{"formula": "ZrO2 with the monoclinic P21/c structure, Al acceptors on 6.25% of the cation sublattice, O-site vacancies (1.56%) providing charge compensation", "case": "clamped to the polar phase's (001) plane at 0% biaxial strain, in its own lowest orientation, one quasi-random Zr30Al2O63 cell", "xc": "r2SCAN", "remark": "not checked against measurements", "film energy relative to the polar orthorhombic phase (Pca2_1) film [meV per formula unit]": -31.0}
{"formula": "HfO2 with the tetragonal P42/nmc structure", "case": "clamped to the polar phase's (101) plane at 0% biaxial strain, in its own lowest orientation", "xc": "HSE06 on r²SCAN+rVV10 geometries", "remark": "the same calculation in r2SCAN+rVV10 missed its lab check", "film energy relative to the polar orthorhombic phase (Pca2_1) film [meV per formula unit]": 79.7}
{"formula": "non-polar orthorhombic (Pbcn) HfO2 with Al on 6.25% of the cation sites and compensating vacancies on 1.56% of the O sites", "case": "clamped to the polar phase's (001) plane at -2% biaxial strain, in its own lowest orientation, one quasi-random Hf30Al2O63 cell", "xc": "r2SCAN", "remark": "not checked against measurements", "film energy relative to the polar orthorhombic phase (Pca2_1) film [meV per formula unit]": -19.7}
{"formula": "polar orthorhombic ZrO2 (space group 29) with cation-site Gd at 6.25% and compensating O vacancies on 1.56% of the O sublattice", "case": "clamped to the polar phase's (111) plane at 0% biaxial strain, in its own lowest orientation, one quasi-random Zr30Gd2O63 cell", "xc": "r²SCAN+rVV10", "remark": "not checked against measurements", "film energy relative to the polar orthorhombic phase (Pca2_1) film [meV per formula unit]": -0.3}
{"formula": "polar orthorhombic Hf0.5Zr0.5O2 (space group 29) with cation-site La at 6.25% and compensating O vacancies on 1.56% of the O sublattice", "case": "clamped to the polar phase's (001) plane at +1% biaxial strain, in its own lowest orientation, one quasi-random Hf15Zr15La2O63 cell", "xc": "r²SCAN+rVV10", "remark": "not checked against measurements", "film energy relative to the polar orthorhombic phase (Pca2_1) film [meV per formula unit]": -5.5}
{"formula": "monoclinic (P21/c) Hf0.5Zr0.5O2 with Ca on 3.12% of the cation sites and compensating vacancies on 1.56% of the O sites", "case": "clamped to the polar phase's (001) plane at +2% biaxial strain, in its own lowest orientation, one quasi-random Zr16Hf15CaO63 cell", "xc": "r²SCAN+rVV10", "remark": "not checked against measurements", "film energy relative to the polar orthorhombic phase (Pca2_1) film [meV per formula unit]": -63.5}
{"formula": "orthorhombic antipolar Hf0.5Zr0.5O2 (space group No. 61, Pbca) containing scandium on 6.25% of its cation sites and charge-balancing oxygen vacancies on 1.56% of its O sites", "case": "clamped to the polar phase's (111) plane at 0% biaxial strain, in its own lowest orientation, one quasi-random Hf15Zr15Sc2O63 cell", "xc": "r2SCAN", "remark": "not checked against measurements", "film energy relative to the polar orthorhombic phase (Pca2_1) film [meV per formula unit]": -10.4}
{"formula": "orthorhombic antipolar HfO2 (space group No. 61, Pbca) containing strontium on 3.12% of its cation sites and charge-balancing oxygen vacancies on 1.56% of its O sites", "case": "clamped to the polar phase's (001) plane at -2% biaxial strain, in its own lowest orientation, one quasi-random Hf31SrO63 cell", "xc": "r²SCAN+rVV10", "remark": "not checked against measurements", "film energy relative to the polar orthorhombic phase (Pca2_1) film [meV per formula unit]": -50.5}
{"formula": "ZrO2:Ge (6.25 cat%) in the monoclinic P21/c phase", "case": "clamped to the polar phase's (111) plane at -1% biaxial strain, in its own lowest orientation, one quasi-random Zr30Ge2O64 cell", "xc": "PBEsol", "remark": "not checked against measurements; the monoclinic phase is strongly distorted", "film energy relative to the polar orthorhombic phase (Pca2_1) film [meV per formula unit]": -7.5}
{"formula": "monoclinic (P21/c) Hf0.5Zr0.5O2", "case": "clamped to the polar phase's (001) plane at +1% biaxial strain, in its own lowest orientation, one quasi-random Hf16Zr16O64 cell", "xc": "r2SCAN", "remark": "not checked against measurements", "film energy relative to the polar orthorhombic phase (Pca2_1) film [meV per formula unit]": -50.4}
{"formula": "tetragonal polymorph of HfO2 (P42/nmc) with silicon replacing 6.25% of the host cations", "case": "clamped to the polar phase's (111) plane at -2% biaxial strain, in its own lowest orientation, one quasi-random Hf30Si2O64 cell", "xc": "r²SCAN+rVV10", "remark": "this method missed its lab check; the tetragonal cell is distorted, and is tetragonal only on average", "film energy relative to the polar orthorhombic phase (Pca2_1) film [meV per formula unit]": -59.9}
{"formula": "HfO2 + 6.25 at.% Ce (cation basis), orthorhombic Pbca, antipolar", "case": "clamped to the polar phase's (111) plane at -2% biaxial strain, in its own lowest orientation, one quasi-random Hf30Ce2O64 cell", "xc": "PBEsol", "remark": "not checked against measurements", "film energy relative to the polar orthorhombic phase (Pca2_1) film [meV per formula unit]": -13.3}